Computed values

Task: estimate the HSE06 result for Zr3NbSi2C2 (P3m1) (remark: doubtful: it includes the strain energy of another functional's geometry).
Answer: ΔHf -0.82 eV/atom

Q: What does mBEEF give for VIrCo (P63/mmc)?
A: The D(E) averaged from about 0.2 eV below to about 0.2 eV above EF is 0.627 states/eV per atom.

Task: estimate the SevenNet-l3i5 (machine-learned potential) result for A15 Ti3Ir (Pm-3n) ((001) biaxial strain, ε = +3.6%).
Answer: wavenumber of the lowest-lying optical phonon at the Brillouin zone centre (negative if imaginary) 77.93 cm^-1

Task: estimate the r2SCAN result for Mg3GaO (Pm-3m).
Answer: ΔHf -1.08 eV/atom

Q: What does AFQMC give for In2SeBr6 (I4/m)?
A: The atomization energy per atom is 2.264 eV/atom.

Q: What does HISS give for Ni4CuAgAl2 (Cmmm)?
A: The D(E) averaged from about 0.4 eV below to about 0.4 eV above EF is 0.241 states/eV per atom, the highest Gamma-point phonon wavenumber of the calculated cell is 321.7 cm^-1 and the energy relative to the composition-weighted average of Ni2CuAl and Ni2AgAl in their I4/mmm forms is 10.48 meV atom⁻¹.

Task: estimate the optB88-vdW result for Hf2InN (P63/mmc).
Answer: D(E) averaged from about 0.2 eV below to about 0.2 eV above EF 0.366 states/eV per atom

Q: What does PBEsol give for Sr2As2O2Te2Se (C2/m)?
A: The hole eff. mass (directional harmonic avg.) is 0.259 m_0, the G_VRH is 26.02 GPa, the Young's modulus E in the Hill approximation is 64.66 GPa, the highest Gamma-point phonon wavenumber of the calculated cell is 626.3 cm^-1, the Poisson's ratio (Voigt–Reuss–Hill average) is 0.243 and the longitudinal sound speed in the polycrystalline material is 3.731 km/s.

Task: estimate the LDA result for Ni9GaGe2 (P-3m1).
Answer: total magnetic moment per atom 0.00 μ_B/atom

Task: estimate the WC result for WNbRuNi (Pmmm).
Answer: D(E) averaged from about 0.2 eV below to about 0.2 eV above EF 0.745 states/eV per atom and ⟨vF⟩ 4.873 10⁵ m/s

Q: What does PBEsol give for K2ZrWO6 (Fm-3m) (remark: doubtful)?
A: The hole eff. mass (directional harmonic avg.) is 1.538 m_0.

Q: What does HSEsol give for Ta3W4Mo (Pmm2)?
A: The calculated Eg is 0.00 eV.

Q: What does r2SCAN+D3(BJ)-ATM give for Hg6S5Se (R3m) (remark: doubtful: it includes the strain energy of another functional's geometry)?
A: The ΔHf is -0.26 eV/atom.

Task: estimate the WC result for V2AlC (R-3m) (using the Ti2AlC cell parameters).
Answer: D(E) averaged from about 0.2 eV below to about 0.2 eV above EF 0.884 states/eV per atom and ⟨vF⟩ 2.391 10⁵ m/s

Task: estimate the r2SCAN result for Ba4PTe2I (I4/mmm) (remark: without LO-TO splitting).
Answer: highest phonon wavenumber at q = 0 (without LO–TO splitting) 229 cm^-1

Task: estimate the PET-OMAD-S (machine-learned potential) result for Ca2Ti2SnSiO10 (C2) (+2.25% biaxial strain in the (010) plane, other dimensions held) (remark: without LO-TO splitting).
Answer: highest phonon wavenumber at q = 0 (without LO–TO splitting) 876 cm^-1

Q: What does BEEF-vdW give for Rb2MgCdAs2 (P-4m2) (remark: doubtful)?
A: The hole eff. mass (directional harmonic avg.) is 0.523 m_0.

Q: What does Stillinger-Weber (force field) give for Cd2HgZnTe4 (P-4m2) (remark: without LO-TO splitting)?
A: The highest phonon wavenumber at q = 0 (without LO–TO splitting) is 258 cm^-1.

Q: What does HSE06 give for ZrGaAl2 (I4/mmm)?
A: The calculated Eg is 0.00 eV.

Task: estimate the OFR2 result for IrCu (P4mm).
Answer: mean atomic volume 12.9 Å³/atom

Q: What does HSE03 give for Ti2VCN2 (Imm2)?
A: The D(E) averaged from about 0.2 eV below to about 0.2 eV above EF is 0.342 states/eV per atom.

Q: What does PET-OMAD-S (machine-learned potential) give for AgAu2TeSe3I (Cm) (-1.5% uniaxial strain along [001]) (remark: without LO-TO splitting)?
A: The highest phonon wavenumber at q = 0 (without LO–TO splitting) is 217 cm^-1.

Task: estimate the PBEsol result for CaBeF4 (I41/a).
Answer: elastic stiffness constant C33 129.7 GPa, elastic stiffness constant C44 43.80 GPa, Poisson's ratio (Voigt–Reuss–Hill average) 0.296, longitudinal sound speed in the polycrystalline material 6.757 km/s, speed of sound (shear waves, polycrystal) 3.635 km/s and Debye temperature ΘD from the average sound velocity 546.9 K

Q: What does r2SCAN give for Ag2GaTlO4 (P-3m1)?
A: The mean atomic volume is 14.0 Å³/atom.

Q: What does PBEsol give for GaSc4N5 (Imm2)?
A: The K0 is 153 GPa.

Q: What does r2SCAN+D3(BJ) give for Cd3SnSeTe3 (R3m)?
A: The hole eff. mass (directional harmonic avg.) is 0.475 m_0.

Q: What does r2SCAN give for Rb2ZnO2 (Ibam)?
A: The wavenumber of the lowest-lying optical phonon at the Brillouin zone centre (negative if imaginary) is 53.48 cm^-1, the relative permittivity εr (electronic contribution, averaged over directions) is 3.221 and the n∞ (orientational average) is 1.795.

As measured, Cu3Al (phase not stated) has a formation enthalpy of -16.8 kcal/mol (298 K).
Q: What does LDA give for β1-Cu3Al?
A: The ΔHf is -0.19 eV/atom.

Q: What does HSE06 give for V10AgAu (C2/m)?
A: The ΔHf is 0.09 eV/atom.

Q: What does r2SCAN give for Cd7S2Se2Te3 (R3m)?
A: The calculated Eg is 0.43 eV.

Task: estimate the r2SCAN result for Mg2Cu3P (R-3m).
Answer: ρ_calc 5.376 g cm⁻³, ⟨dNN⟩ 2.557 Å, unit cell dimension a 4.971 Å, c-axis length 11.70 Å and ⟨dNN⟩ (P site, 6-fold coordination) 2.421 Å

Q: What does r2SCAN give for CsIO3 (R3m)?
A: The wavenumber of the lowest-lying optical phonon at the Brillouin zone centre (negative if imaginary) is 78.45 cm^-1.